Compound; Case; Method; Remark; Reaction energy of the ligand's uptake [eV]
LaCl3 (10-10); reaction La* + en(g) → La(en)* (en = ethylenediamine) at a top La atom (originally bonded to 8 Cl), 1.96 nm² cell; RPBE//r²SCAN+rVV10; not checked against measurements; -0.95
adsorbate-free m-ZrO2(-111); reaction Zr(dmae)2* + Hdmae(g) → Zr(dmae)3* + H* (on O) (dmae = 2-dimethylaminoethoxide) at a top Zr atom (originally bonded to 6 O), 1.33 nm² cell; RPBE//r²SCAN+rVV10; "not checked against measurements; a state may be metastable; crowded by its periodic images"; 0.85
chlorinated (-111)-oriented slab of monoclinic HfO2 with 9.2 × 10¹⁴ chlorine atoms per cm²; reaction Hf* + dmpe(g) → Hf(dmpe)* (dmpe = 1,2-bis(dimethylphosphino)ethane) at a top Hf atom (originally bonded to 4 O and 3 Cl), 1.31 nm² cell; rev-vdW-DF2//r²SCAN+rVV10; "not checked against measurements; includes the strain of a crowded layer; may include a rearrangement of the surface"; -2.38
fluorinated rutile SnO2(110), with 9.3 F per nm²; reaction Sn* + F* + HI(g) → SnI* + HF(g) at a top Sn atom (originally bonded to 5 O and 1 F), 1.29 nm² cell; RPBE//r²SCAN+rVV10; "not checked against measurements; sensitive to the slab's thickness"; -0.22